According to DFT (r2SCAN), the lutetium-copper pair (Lu$_{\mathrm{Hf}}$–Cu$_{\mathrm{i}}$) in monoclinic HfO$_2$ (lowest formation energy configuration for each q) (remark: not checked against measurements) has a lowest principal elastic dipole moment at charge +2 and E$_F$ = E$_v$ (positive sign: defect expands the lattice) of 9.0 eV, a middle principal elastic dipole moment at charge +2, Fermi level at VBM (sign convention: positive expands the crystal) of 14.2 eV and a P$_1$ in the +2 charge state for E$_F$ = E$_v$ (elastic dipole principal values ordered P$_1$ ≥ P$_2$ ≥ P$_3$, positive for dilatation of the crystal) of 20.5 eV.
At the DFT (r2SCAN) level, an O atom (of a hydroxyl; neighbours Zn at 1.98 Å (which has 4 O), Zn at 2.01 Å (5 O), Zn at 2.14 Å (5 O); H at 0.968 Å; 0.97 Å from the defect) at interstitial H (charge -1; as a hydroxyl; nearest metals Zn at 2.2 Å, Zn at 2.3 Å, Zn at 2.4 Å, Zn at 2.4 Å and Zn at 2.5 Å) in amorphous oxide of In and Zn in the atomic ratio 1:5 (remark: such values missed their lab check; a learned potential made the glass; metals trap two of the electrons, and in HSE06 such forms are almost never as stable as charge +1; includes a lasting rearrangement of the glass) shows a ¹⁷O C_Q of -6.11 MHz and an electric-field-gradient (EFG) asymmetry η of 0.05.
According to hybrid DFT (HSE06), gallium on the germanium site in rutile GeO$_2$ (charge 0, spin 1/2, about Cs symmetry, nucleus: O with 2 Ge at 1.84 to 1.86 Å and 1 Ga at 1.95 Å, 2.75 Å from the atom with the most spin, mean of 2 alike) has an integrated p spin density inside the atomic PAW sphere of 0.019 electrons.
According to HISS, aluminum on the boron site in h-BN (net spin moment: 0 μB for charge 0, 1 μB for charge -1) (remark: one charge is never the lowest (negative U)) has a ΔQ in the one-dimensional configuration coordinate diagram (0/-1) of 5.28 amu^½ Å and a maximum displacement of any atom between the q = 0 and q = -1 geometries of 0.60 angstrom.
According to transition-state theory on HSE06-D3(BJ)//r²SCAN+rVV10, the etch step (*GeH)(*Si)2Si(OH) + H2O(g) → (*GeH)(*Si)Si(OH)2 + *SiH (H2O breaking the Si-Si back bond) on Si$_{0.5}$Ge$_{0.5}$(100) with Si–Ge dimers carrying OH on Si and H on Ge, on alternate sides of the row (initial-state d(Si–O) = 1.66 Å, d(Si–Si) = 2.35, 2.37 Å, d(Si–Ge) = 2.47 Å, 1.22 nm² surface cell) (remark: r2SCAN+rVV10 missed its lab check on barriers; one random arrangement of the alloy) has a log10 of the reaction rate per free site (s⁻¹) from the gas at 1 Torr and 25 °C of -16.1, a log10 of the reaction rate per free site (s⁻¹) from the gas at 1 Torr and 250 °C of -8.5, a log10 of the reaction rate per free site (s⁻¹) from the gas at 1 Torr and 600 °C of -4.3, a log10 of the rate constant (s⁻¹) from the adsorbed state at 25 °C of -15.4, a log10 of the rate constant (s⁻¹) from the adsorbed state at 250 °C of -3.7 and a log10 of the rate constant (s⁻¹) from the adsorbed state at 600 °C of 2.4.
At the r²SCAN+rVV10 level, SrZrO$_3$ perovskite with 2 Ta on Zr sites and 1 strontium vacancy per 8 f.u. (stress-free P1 cell, most stable ordering found, pseudocubic frame with a ≤ b ≤ c) (remark: not checked against measurements; includes local shifts around the defects) shows a site-averaged Zr polar displacement δ$_a$ of 0.001 angstrom, a mean polar off-centring of zirconium along the b axis of 0.008 angstrom and a mean Zr polar displacement ⟨u$_c$⟩ of 0.021 angstrom.
According to DFT (r2SCAN), a Zn atom (bonded to 4 O; 3.87 Å from the defect) at interstitial H (charge -1; as a hydroxyl; nearest metals Zn at 2.6 Å, Zn at 2.7 Å, In at 2.7 Å, Ga at 3.0 Å and Zn at 3.2 Å) in amorphous In-Ga-Zn oxide (In:Ga:Zn = 2:1:2) (remark: not checked against measurements; a learned potential made the glass; it may ionize in a larger cell; metals trap two of the electrons, and in HSE06 such forms are almost never as stable as charge +1; includes a lasting rearrangement of the glass; without the cell's charged background, about 0.2 eV higher per unit of positive charge; with the core hole its sign may differ) has a ΔE$_B$(Zn 1s, initial state) with respect to the pristine-film Zn average of -0.10 eV and an initial-state contribution to the Zn 1s binding energy shift, referenced to the same atom with no defect present of -0.25 eV.
According to DFT (r2SCAN), interstitial H near the interface of SiO2 on Si0.75Ge0.25(110) strained to Si (9.4 Å into the Si0.75Ge0.25 from interface 2, bonded to 1 Ge + 1 Si at charge +1, bonded to 1 Si at charge -1) (remark: one site in one model; a metastable level in HSE06; includes a wider rearrangement of the stack; the same calculation in HSE06 missed its lab check) has a trap energy E$_T$ − E$_V$ for the +1/0 transition, with respect to the Si$_{0.75}$Ge$_{0.25}$ valence band of 0.44 eV.
At the r²SCAN ΔSCF on r²SCAN+rVV10 geometries level, a C atom (in C3H7O; bonded to H, O and 2 C) of the adsorbed product of the step Ti(OiPr)4 → Ti(OiPr)3* + OiPr* on bare wurtzite ZnO(10-10) surface (at a coverage of 0.75/nm²) (remark: not checked against measurements; the product may have lower forms) shows a core-level C 1s binding-energy shift (relative to C bonded to H, O and 2 C in gaseous Ti(OiPr)4) of -0.85 eV, an initial-state part of the C 1s shift (relative to C bonded to H, O and 2 C in gaseous Ti(OiPr)4) of 0.22 eV and a final-state (screening) part of the C 1s shift (relative to C bonded to H, O and 2 C in gaseous Ti(OiPr)4) of -1.07 eV.
According to rev-vdW-DF2//r²SCAN+rVV10, the reaction O-Al(OiPr)2* + H2O → O-Al(OH)(OiPr)* + iPrOH (co-reactant's ligand exchange; following O-H* + Al(OiPr)3 → O-Al(OiPr)2* + iPrOH; the grafted Al is bonded to one O and one OH of the surface) on α-cristobalite SiO$_2$(101) with a single-silanol density of 4.9 nm⁻² (periodic cell with a 1.63 nm² cross section) (remark: r2SCAN+rVV10 missed its lab check on barriers; the path ends above the lowest product, and the step's own rise may be far lower) has an effective barrier with desorption included (largest climb from any state to a later one along the reaction path) of 2.11 eV.
According to HSE06 on r²SCAN geometries, the O atom (of those within 4 Å) whose 1s level changes most at an O vacancy (charge +2) in amorphous InGaZnO_x (In/Ga/Zn molar ratio 2/1/1) (remark: such values missed their lab check; a learned potential made the glass; some sites aren't minima in HSE06; some sites include a lasting rearrangement of the glass) has a mean magnitude of the ¹⁷O quadrupolar coupling constant C_Q over 34 sites of 3.63 MHz, a min abs(C_Q) of ¹⁷O over 34 sites of 0.39 MHz, a ¹⁷O NMR quadrupolar coupling magnitude abs(C_Q), highest of 34 sites of 6.75 MHz, a 1σ width of the distribution of oxygen-17 quadrupolar coupling (C_Q) magnitudes over 34 sites of 1.52 MHz, a 4-site mean of the magnitude of C_Q = eQV_zz/h for O-17 bound to 2 In and 1 Ga of 5.41 MHz and a size of the quadrupole coupling C_Q of ¹⁷O, mean over the 4 sites where it's bonded to 2 In, 1 Ga and 1 Zn of 2.91 MHz.
At the r²SCAN with a full core hole level, an O atom (neighbours Ga at 1.90 Å (which has 4 O), In at 2.18 Å (5 O), In at 2.27 Å (6 O), In at 2.27 Å (5 O)) in InGaZnO$_4$ (amorphous, quench rate = 3 K/ps) (no defects, quench #3, broadening = 1 eV, energy calibrated to expt. ZnO peak) (remark: not checked against measurements; a learned potential made the glass) shows an oxygen K-edge photoabsorption cross section at peak 1 of 3 of 1.27 Mb, an O K-edge absorption cross section at the 2nd of 3 peaks of 0.78 Mb and an O K-edge XANES peak cross-section (peak 3 of 3) of 0.39 Mb.
According to DFT (r2SCAN), antimony interstitial in amorphous TiSi (atom relaxed after insertion at the largest voids, unweighted mean over sites) (remark: this method missed its lab check; a learned potential made the glass; single hops understate the barrier to diffusion) has an energy barrier of the most facile single hop of 1.69 eV and a solution energy at the easiest hop's saddle against bulk Sb of 2.84 eV.
According to DFT (r2SCAN), a complex of hydrogen with silicon-site carbon close to where Si$_3$N$_4$ meets (001)-oriented Si (d$_{int}$ = 3.8 Å (in Si, from interface #1)) (remark: one site in one model; not checked against measurements) has an E$_b$ (positive if bound) vs. H_i at a depth of 8.5 Å in Si, at E$_F$ = E$_v$(Si) of 1.74 eV, an energy required to move the bound H to an interstitial site 8.5 Å into the Si when the Fermi level lies at mid-gap of Si of 1.74 eV and an energy released on capture of an interstitial H atom from 8.5 Å inside the Si (E$_C$ − E$_F$ = 0 in Si) of 1.46 eV.
At the r²SCAN on r²SCAN+rVV10 geometries level, an N atom (bonded to 2 C and Hf) of intact adsorbed HfCp(NMe2)3 on bare Rh(111) (coverage 1.01 per nm²) (remark: partly dissociated, with a bond stretched by over 18%; the hole is probably overscreened in this small cell; a charge-transfer final state, so the main line may lie higher) shows a final-state Bader charge of N, including the core-hole charge of -1.19 e and a Bader electrons gained by the adsorbate upon core-hole creation (overestimates the charge transfer) of 0.81.
At the DFT (PBEsol) level, an ordered alloy with Ca on 1 of 16 W sites in W (Im-3m) (neutral W15Ca cell of symmetry Pm-3m, in tension along [100], other stresses relaxed) (remark: not checked against measurements; earlier instabilities weren't tested) shows an ideal strength in tension (first peak of the true stress vs. strain curve) of 26.7 GPa, an ε$_{eng}$ at peak tensile stress of 13.9 % and a relative change in ideal tensile strength (ITS) compared with the undoped material of -10.6 %.
According to HISS, the C interstitial near the SiO$_2$/4H-SiC(1-100) interface (1.1 Å into the amorphous SiO2 from interface 1, bonded to 1 C + 1 O at charge +2, bonded to 1 O at charge -2, Fermi level at the VBM of 4H-SiC, against graphite) (remark: one site in one model; includes a wider rearrangement of the stack; not checked against measurements) has a formation energy, charge state +2 of -0.55 eV.
According to r²SCAN-D4/SMD//B3LYP-D4, H$_2$F$_3$⁻-mediated cleavage of the Si-O bond of Si(OH)F$_2$-OH in water (3 additional explicit H₂O, etchant at 1 mol L⁻¹, alternative pathway (associative) rather than the lowest found) (remark: this method missed its lab check) has an effective activation Gibbs energy at 25 °C (maximum rise above the lowest preceding minimum, reactants included) of 33.1 kJ/mol.
According to rev-vdW-DF2//r²SCAN+rVV10, the ligand transfer F* + HCl → Cl* + HF, which hands Cl to a top Al atom (originally bonded to 5 F) on α-AlF$_3$(01-12) at the pentacoordinated surface site (lateral cell area of 1.92 nm²) (remark: r2SCAN+rVV10 missed its lab check on barriers; no saddle was found; the ligand ends on another atom) has an activation energy from the adsorbed state of 1.29 eV.
At the HSE06 on r²SCAN geometries level, an O atom (bonded to 3 Ga; 3.02 Å from the defect) at an O vacancy (charge 0; the missing O was bonded to 3 Ga; nearest metals Ga at 1.5 Å, Ga at 1.8 Å, Ga at 2.4 Å, Ga at 2.9 Å and In at 3.6 Å) in amorphous In-Ga oxide (In:Ga = 1:5) (remark: such values missed their lab check; a learned potential made the glass) shows a ¹⁷O C_Q of 5.05 MHz.
At the r²SCAN+rVV10 level, polar orthorhombic (Pca21) ZrO$_2$ with Sc on 6.25% of the cation sites and H on 3.12% of the anion sites (zero stress, single Zr$_{30}$Sc$_2$O$_{62}$H$_2$ SQS, homogeneous polarization switching via the tetragonal phase) (remark: not checked against measurements) shows a polarisation switching barrier of 40.4 meV per formula unit, a relative energy of the reversed state (initial state = 0, dopants not redistributed) of 6.0 meV per formula unit and a P$_{sp}$ (half the switching charge along c) of 51.0 μC/cm².
According to ωB97M-V/C-PCM//B3LYP-D4, the hydrolytic ring opening of the silicon nitride model cluster SiF$_2$NH(SiH$_2$NH)$_3$ at the Si–N bond of SiF$_2$-NH with H$_3$PO$_4$ assistance in aqueous solution (plus 3 explicit H2O, etchant conc. 1 M, proceeding associatively) (remark: this method missed its lab check; the change with temperature is unreliable; ωB97M-V's Si-N barriers are far below those from measured etch rates) has a log10 of the per-bond transition state theory rate in s⁻¹ at 80 °C in 1 M etchant of -0.9 and a log10 of the per-bond transition state theory rate in s⁻¹ at 160 °C in 1 M etchant of 1.7.
At the rev-vdW-DF2 level, Ru(C2H5)Cp(CO)2* → Ru(C2H4)Cp(CO)2* + H* on Ru(10-15) with 4.1 co-adsorbed C$_2$H$_5$ per nm² (simulation cell of 1.69 nm² in the surface plane) (remark: this method missed its lab check on clean surfaces' barriers; any barrier to entering the layer is left out) shows an E$_a$,app (from the gas-phase reactant) of -0.92 eV.
At the DFT (r2SCAN) level, Ga on Hf's site near the interface of amorphous HfO2 on amorphous InGa3Zn2O8 (1.5 Å into the amorphous HfO2 from interface 2, at a site bonded to 6 O) (remark: one site in one model; shallow levels aren't counted; includes a wider rearrangement of the stack) shows a stable charge state at the VBM of amorphous InGa$_3$Zn$_2$O$_8$ of 1 e and a stable charge state at the CBM of amorphous InGa$_3$Zn$_2$O$_8$ of -1 e.